{"compound": "InBNP", "space_group": "R3m", "method": "DFT (LDA)", "remark": "without LO-TO splitting", "highest phonon wavenumber at q = 0 (without LO–TO splitting) [cm⁻¹]": 988}